amorphous InGaZnO4 (cooled at 3 K/ps), In atom (bonded to 5 O; 3.28 Å from the defect) at an O vacancy (charge +2; the missing O was bonded to 1 Ga and 2 Zn; nearest metals Ga at 2.0 Å, Zn at 2.1 Å, Zn at 2.7 Å, Ga at 3.1 Å and Ga at 3.1 Å)
functional: HSE06 on r2SCAN geometries
remark: such values missed their lab check, which had only other elements; a learned potential made the glass; the structure isn't a minimum in HSE06; includes a lasting rearrangement of the glass
quadrupole coupling C_Q of ¹¹⁵In: 435 MHz